Computed values

## Ga2In8AsP3Sb6 (space group Pm)
HSE06 results
remark: doubtful: it includes the strain energy of another functional's geometry
energy of mixing from GaIn4As2Sb3 and GaIn4P2Sb3 in the R3m structure: 0.201 meV/atom